Simulation summary

Q: What does r2SCAN give for one Cl atom captured by the O monovacancy in tetragonal ruthenium dioxide (RuO2) [P42/mnm] (Cl next to 3 Ru and 5 O, including the vacancy's formation, Cl taken from Cl2 gas, removed O referred to the pure element) (remark: not checked against measurements; run without spin, though r2SCAN would give the crystal moments)?
A: The heat of solution without zero-point correction is 2.73 eV and the solution energy E_sol including zero-point energy is 2.78 eV.

Task: estimate the r2SCAN result for Cu on Ni's site in NiSi2 [Fm-3m] (rich limits set by the pure elements or spontaneous vacancies, ignoring other compounds) (remark: not checked against measurements).
Answer: dissolution energy of Cu from bulk Cu (Ni-rich) 1.32 eV and dissolution energy of Cu from bulk Cu (Si-rich) 0.99 eV

Task: estimate the PBEsol on r2SCAN geometries result for a Rh_Al center in trigonal Ni2Al3 [P-3m1] (the lowest of the inequivalent sites) (remark: not checked against measurements).
Answer: solution energy of Rh relative to bulk Rh and bulk Al 1.19 eV

Task: estimate the r2SCAN+rVV10 on r2SCAN geometries result for Ir dissolved interstitially in a-SiCN:H with 21% H (charge -1, Fermi level at mid-gap, mean over cells' lowest sites) (remark: not checked against measurements; the glass is a bond-switching model; the guest binds to a flaw of the glass in some cells; the glass settled further in some cells).
Answer: dissolution energy relative to bulk Ir 0.08 eV and solution energy relative to a free Ir atom -7.50 eV

Task: estimate the DD-PBE0 on r2SCAN geometries result for an extra Ti atom in amorphous LaAlO3 (charge +1, Fermi level at mid-gap, mean over cells' lowest sites) (remark: not checked against measurements; a learned potential made the glass; charge or spin leaves the guest in some cells).
Answer: solution energy relative to a free Ti atom -4.69 eV

Task: estimate the DD-PBE0 on r2SCAN geometries result for interstitial Sn in a-C:H (36 at.% H) (charge +2, Fermi level at mid-gap, mean over cells' lowest sites) (remark: not checked against measurements; the glass is a bond-switching model).
Answer: solution energy relative to a free Sn atom 2.38 eV

Q: What does r2SCAN+rVV10 on rescaled r2SCAN geometries give for a F_i center in trigonal tantalum hemicarbide (Ta2C) [P-3m1] (most stable site, F next to 4 Ta, F taken from F2 gas) (remark: not checked against measurements)?
A: The heat of solution without zero-point correction is -1.06 eV and the dissolution energy with r2SCAN zero-point correction is -0.99 eV.

Task: estimate the PBEsol on r2SCAN geometries result for a Sb_N center in cubic tungsten mononitride (WN) [Pm-3m] (remark: not checked against measurements).
Answer: E_sol(Sb) vs. bulk Sb and N2 7.28 eV

Q: What does optB86b-vdW on r2SCAN geometries give for a Pt_Rh center in cubic rhodium aluminide (RhAl) [Pm-3m] (rich limits set by the pure elements or spontaneous vacancies, ignoring other compounds) (remark: not checked against measurements)?
A: The dissolution energy of Pt from bulk Pt (Rh-rich) is 0.39 eV and the dissolution energy of Pt from bulk Pt (Al-rich) is -1.34 eV.

Q: What does RPBE on r2SCAN geometries give for Mn on Si's site in Pd2Si [P-62m] (the lowest of the inequivalent sites, rich limits set by the pure elements or spontaneous vacancies, ignoring other compounds) (remark: not checked against measurements)?
A: The dissolution energy of Mn from bulk Mn (Pd-rich) is -0.79 eV and the dissolution energy of Mn from bulk Mn (Si-rich) is 1.19 eV.

Task: estimate the RPBE on r2SCAN geometries result for a Cd_N center in hexagonal Ta5N6 [P63/mcm] (remark: not checked against measurements).
Answer: E_sol(Cd) vs. bulk Cd and N2 5.07 eV

Q: What does RPBE on r2SCAN geometries give for Ga on N's site in ZrN [Fm-3m] (rich limits set by the pure elements or spontaneous vacancies, ignoring other compounds) (remark: not checked against measurements)?
A: The dissolution energy of Ga from bulk Ga (Zr-rich) is 3.27 eV and the dissolution energy of Ga from bulk Ga (N-rich) is 5.24 eV.

Task: estimate the optB86b-vdW on r2SCAN geometries result for Sb on Al's site in AuAl2 [Fm-3m] (remark: not checked against measurements).
Answer: solution energy of Sb relative to bulk Sb and bulk Al 1.40 eV

Task: estimate the r2SCAN result for cobalt interstitial in amorphous GeS2 (charge +2, Fermi level at mid-gap, mean over cells' lowest sites) (remark: not checked against measurements; a learned potential made the glass; the guest binds to a flaw of the glass in some cells).
Answer: dissolution energy relative to bulk Co 1.44 eV and solution energy relative to a free Co atom -3.19 eV

Q: What does RPBE on r2SCAN geometries give for a Ge_i center in cubic hafnium carbide (HfC) [Fm-3m] (remark: not checked against measurements; it pushes an atom of C off its site)?
A: The dissolution energy of Ge, referenced to bulk Ge is 6.56 eV.

Task: estimate the RPBE on r2SCAN geometries result for a Zr_Pt center in cubic platinum dialuminide (PtAl2) [Fm-3m] (rich limits set by the pure elements or spontaneous vacancies, ignoring other compounds) (remark: not checked against measurements).
Answer: dissolution energy of Zr from bulk Zr (Pt-rich) 4.21 eV and dissolution energy of Zr from bulk Zr (Al-rich) 1.57 eV

Q: What does PBEsol on r2SCAN geometries give for Pb interstitial in hydrogenated amorphous silicon nitride (a-SiN:H, 20 at.% H) (charge +2, Fermi level at mid-gap, mean over cells' lowest sites) (remark: not checked against measurements; the glass is a bond-switching model; the guest binds to a flaw of the glass in some cells)?
A: The dissolution energy relative to bulk Pb is 2.18 eV and the solution energy relative to a free Pb atom is -1.16 eV.

Q: What does optB86b-vdW on r2SCAN geometries give for an Ag_B center in hexagonal hafnium diboride (HfB2) [P6/mmm] (rich limits set by the pure elements or spontaneous vacancies, ignoring other compounds) (remark: not checked against measurements; may not be converged with the cell's size)?
A: The dissolution energy of Ag from bulk Ag (Hf-rich) is 4.32 eV and the dissolution energy of Ag from bulk Ag (B-rich) is 5.88 eV.

Task: estimate the HSE06 on r2SCAN geometries result for an isolated Sb atom dissolved in sp²-bonded a-BN (charge +1, Fermi level at mid-gap, mean over cells' lowest sites) (remark: not checked against measurements; the glass is a bond-switching model; the guest binds to a flaw of the glass in some cells; the glass settled further in some cells).
Answer: solution energy relative to a free Sb atom -0.98 eV

Q: What does r2SCAN give for a P_i center in cubic trinickel aluminide (Ni3Al) [Pm-3m] (most stable site, P next to 6 Ni, P taken from PH3 with release of H2) (remark: not checked against measurements; run without spin, though r2SCAN would give the crystal moments)?
A: The heat of solution without zero-point correction is 0.44 eV and the solution energy E_sol including zero-point energy is 0.29 eV.

Q: What does rev-vdW-DF2 on r2SCAN+rVV10 geometries give for one He atom in amorphous Si40O70 (SiOₓ, x = 1.75) (at one cell's lowest site, centred 3.13 Å from the nearest atom of the undisturbed glass, closest contact He to O 3.12 Å) (remark: not checked against measurements; the glass is a bond-switching model)?
A: The solution energy (relative to the free gas, negative if bound) is -0.06 eV.

Q: What does HSE06 on r2SCAN geometries give for cobalt interstitial in amorphous AlN (charge +1, Fermi level at mid-gap, mean over cells' lowest sites) (remark: not checked against measurements; a learned potential made the glass)?
A: The solution energy relative to a free Co atom is -2.57 eV.

Task: estimate the DD-PBE0 on r2SCAN geometries result for an extra Ir atom in amorphous La2O3 (charge +2, Fermi level at mid-gap, mean over cells' lowest sites) (remark: not checked against measurements; a learned potential made the glass; the glass settled further in some cells).
Answer: solution energy relative to a free Ir atom -5.41 eV

Task: estimate the r2SCAN result for iridium interstitial in amorphous WO3 (charge +1, Fermi level at mid-gap, mean over cells' lowest sites) (remark: not checked against measurements; a learned potential made the glass; charge or spin leaves the guest in some cells; an electronic state is unsure).
Answer: dissolution energy relative to bulk Ir 0.64 eV and solution energy relative to a free Ir atom -6.46 eV

Task: estimate the HSE06 on r2SCAN geometries result for rhodium interstitial in amorphous Zn2SiO4 (charge -1, Fermi level at mid-gap, mean over cells' lowest sites) (remark: not checked against measurements; a learned potential made the glass; the glass settled further in some cells).
Answer: solution energy relative to a free Rh atom -0.61 eV

Q: What does r2SCAN give for an Os_Co center in cubic cobalt disilicide (CoSi2) [Fm-3m] (remark: not checked against measurements)?
A: The solution energy of Os relative to bulk Os and bulk Co is 1.18 eV.

Q: What does PBEsol on r2SCAN geometries give for Ga on Si's site in ZrSi2 [Cmcm] (the lowest of the inequivalent sites) (remark: not checked against measurements)?
A: The solution energy of Ga relative to bulk Ga and bulk Si is -0.02 eV.

Task: estimate the optB86b-vdW on r2SCAN geometries result for a Sb_Mo center in tetragonal molybdenum disilicide (MoSi2) [I4/mmm] (rich limits set by the pure elements or spontaneous vacancies, ignoring other compounds) (remark: not checked against measurements; may not be converged with the cell's size).
Answer: dissolution energy of Sb from bulk Sb (Mo-rich) 6.82 eV and dissolution energy of Sb from bulk Sb (Si-rich) 5.44 eV

Task: estimate the optB86b-vdW on r2SCAN geometries result for an Ir_N center in hexagonal niobium nitride (NbN) [P-6m2] (remark: not checked against measurements).
Answer: E_sol(Ir) vs. bulk Ir and N2 9.49 eV

Q: What does PBE0-D3(BJ) on r2SCAN+rVV10 geometries give for one N2 molecule in amorphous Ta3N5 network (at one cell's lowest site, centred 2.54 Å from the nearest atom of the undisturbed glass, closest contact N to Ta 2.33 Å) (remark: not checked against measurements; a learned potential made the glass; bonds of the glass change; for the intact gas, which may also react with the glass)?
A: The solution energy (relative to the free gas, negative if bound) is 0.95 eV.

Task: estimate the PBEsol on r2SCAN geometries result for a Ru_Sc center in cubic ScAl [Pm-3m] (rich limits set by the pure elements or spontaneous vacancies, ignoring other compounds) (remark: not checked against measurements; may not be converged with the cell's size).
Answer: dissolution energy of Ru from bulk Ru (Sc-rich) 0.60 eV and dissolution energy of Ru from bulk Ru (Al-rich) -0.33 eV

Q: What does r2SCAN give for vanadium replacing Si in cubic trimolybdenum silicide (Mo3Si) [Pm-3n] (remark: not checked against measurements)?
A: The solution energy of V relative to bulk V and bulk Si is 1.51 eV.